Q: What does PET-OMAD-S (machine-learned potential) give for PdSe2 in Pa-3 (at 16 GPa)?
A: The lowest zone-center optical phonon frequency (negative if imaginary) is 50.06 cm^-1.

Task: estimate the DFT (r2SCAN) result for In4P3Sb in R3m.
Answer: lowest zone-center optical phonon frequency (negative if imaginary) 33.22 cm^-1

Task: estimate the r2SCAN+D3(BJ) result for ScSbSe3 in P21/m (+2% uniaxial deformation along [100], cell otherwise fixed).
Answer: lowest zone-center optical phonon frequency (negative if imaginary) 51.10 cm^-1

Task: estimate the DFT-PBEsol result for Sn7Si3 in R3m.
Answer: lowest zone-center optical phonon frequency (negative if imaginary) 28.19 cm^-1

Task: estimate the DFT-PBEsol result for α-Ta2C in P-3m1.
Answer: lowest zone-center optical phonon frequency (negative if imaginary) 128.6 cm^-1

Q: What does DFT (r2SCAN) give for Cd2AlBiO6 in R3 (lattice parameters set to Mg2AlBiO6 values)?
A: The lowest zone-center optical phonon frequency (negative if imaginary) is 76.15 cm^-1, the ⟨ε∞⟩ is 4.552 and the direction-averaged n(0) is 2.134.

Task: estimate the hybrid DFT (HSE06) result for Ag2ZnSiO4 in Pc (ε_[001] = -0.5%, uniaxial).
Answer: lowest zone-center optical phonon frequency (negative if imaginary) 45.97 cm^-1

Task: estimate the DFT (r2SCAN) result for TaNi2Ag in P4/mmm (lattice parameters set to VNi2Ag values).
Answer: lowest zone-center optical phonon frequency (negative if imaginary) 110.3 cm^-1

Q: What does HISS give for NiAs-type TiSe in P63/mmc (+2% biaxial strain in the (11-20) plane)?
A: The lowest zone-center optical phonon frequency (negative if imaginary) is 170.6 cm^-1.

Q: What does hybrid DFT (HSE06) give for fluorite-type PtAl2 in Fm-3m (+2.4% uniaxial strain along [111], other dimensions held)?
A: The lowest zone-center optical phonon frequency (negative if imaginary) is 215.4 cm^-1.

Task: estimate the PET-OMat-S (machine-learned potential) result for CsPbCO3F in P-6m2 (+1.5% biaxial strain in the (0001) plane, other dimensions held).
Answer: lowest zone-center optical phonon frequency (negative if imaginary) -64.70 cm^-1

Q: What does DFT-PBEsol give for NbTiMo2 in F-43m?
A: The lowest zone-center optical phonon frequency (negative if imaginary) is 189.9 cm^-1, the total EPC strength λ is 0.575 and the mean free path of electrons at 300 K is 5.114 nm.

Q: What does DFT (r2SCAN) give for LaYRu2Co2B4 in C222 (+1.5% uniaxial deformation along [100], cell otherwise fixed)?
A: The lowest zone-center optical phonon frequency (negative if imaginary) is 106.5 cm^-1.

Q: What does SevenNet-l3i5 (machine-learned potential) give for Hf2WAl3 in R-3m?
A: The lowest zone-center optical phonon frequency (negative if imaginary) is 67.79 cm^-1.

Task: estimate the SevenNet-0 (machine-learned potential) result for Rb3LuCl6 in R-3.
Answer: lowest zone-center optical phonon frequency (negative if imaginary) 30.01 cm^-1

Q: What does hybrid DFT (HSE06) give for CaMnSe2O8 in C2/m (lattice parameters set to CaMnS2O8 values)?
A: The lowest zone-center optical phonon frequency (negative if imaginary) is -72.80 cm^-1.